Within PBE, Y$_2$PtTe$_2$ [P$\bar{3}$m1] is found to have an energy of formation of -1.05 eV per atom.

Within r²SCAN+D4, SCl$_5$F [P$\bar{4}$3m] is found to have an energy of formation of -0.36 eV per atom.

Within r2SCAN, Cu$_2$SiTe$_3$ [Cc] is found to have an energy of formation of -0.11 eV per atom.

Within r2SCAN, La$_2$AgIn [P4/mmm] is found to have an energy of formation of -0.45 eV per atom.

NaYB$_8$ [Cmmm] was studied in r2SCAN, where its energy of formation equals -0.36 eV per atom.

Within r2SCAN, AuIn$_3$Bi [R3m] is found to have an energy of formation of -0.11 eV per atom.

Within r2SCAN, Cu$_3$Co$_2$V$_2$O$_{10}$ [P$\bar{3}$m1] is found to have an energy of formation of -1.58 eV per atom.

BaMn2S3 [Cmcm] was studied in PBE, where its energy of formation equals -1.18 eV per atom.

ThOF$_2$ [I4$_1$/amd] was studied in r²SCAN+rVV10, where its energy of formation equals -4.34 eV per atom. In the lab, ThOF2 (phase not stated) shows a formation enthalpy of -401 kcal/mol (298 K).

Within r2SCAN, Sc$_2$Fe$_3$Ge [P6$_3$/mmc] is found to have an energy of formation of -0.39 eV per atom.

Within r2SCAN, Ca2VO4 [Fd-3m] is found to have an energy of formation of -2.94 eV per atom.

Fe$_2$BeB$_2$ [P4/mbm] was studied in PBEsol, where its energy of formation equals -0.47 eV per atom.

Bi$_2$InTe$_3$Cl$_3$ [P31m] was studied in r²SCAN+rVV10, where its energy of formation equals -0.78 eV per atom.

Within r²SCAN+rVV10, Na$_2$O$_2$ [P$\bar{6}$2m] is found to have an energy of formation of -1.24 eV per atom. Experiment gives it a formation enthalpy of -510.9 kJ/mol (298 K).

Within PBE, BaZnO$_2$ [P3$_1$21] is found to have an energy of formation of -2.03 eV per atom.

Within r2SCAN, TbNbO$_4$ [C2/m] is found to have an energy of formation of -3.36 eV per atom.

LuBiF$_6$ [P$\bar{6}$] was studied in r²SCAN+rVV10, where its energy of formation equals -3.52 eV per atom.

LiCoH$_3$ [Pm$\bar{3}$m] (NSP calculation) was studied in r2SCAN, where its energy of formation equals -0.21 eV per atom.

Within r2SCAN, Ti$_5$Ni$_3$ [P6$_3$/mcm] is found to have an energy of formation of -0.28 eV per atom.

LuTaO$_4$ [P2$_1$2$_1$2$_1$] (NSP calculation) was studied in r2SCAN, where its energy of formation equals -3.43 eV per atom.

Within r²SCAN+rVV10, Cs$_3$SnF$_5$ [Cm] is found to have an energy of formation of -2.81 eV per atom.

NiGeTe [R$\bar{3}$m] was studied in r²SCAN+rVV10, where its energy of formation equals -0.18 eV per atom.

La$_2$SnI$_2$ [P$\bar{3}$m1] was studied in r2SCAN, where its energy of formation equals -1.44 eV per atom.

Within r²SCAN+rVV10, BeCrCl$_4$ [P4$_2$/mcm] is found to have an energy of formation of -1.51 eV per atom.

CaPt2Al [R-3m] was studied in PBE, where its energy of formation equals -1.05 eV per atom.

Within r2SCAN, CaV$_5$O$_{11}$ [P$\bar{1}$] is found to have an energy of formation of -2.69 eV per atom.

Within r2SCAN, MgNi11 [Immm] is found to have an energy of formation of 0.01 eV per atom.

La$_6$CoBi$_2$ [P2$_1$/c] was studied in r2SCAN, where its energy of formation equals -0.59 eV per atom.

Within r2SCAN, SrFe2OSe2 [Pmmn] is found to have an energy of formation of -1.38 eV per atom.

Within r2SCAN, CaIr3Ga2 [P6/mmm] is found to have an energy of formation of -0.55 eV per atom.

Within LDA, HfSeS [R3m] is found to have an energy of formation of -1.46 eV per atom.

K$_2$NaFeO$_2$ [P4/nmm] was studied in r2SCAN, where its energy of formation equals -1.24 eV per atom.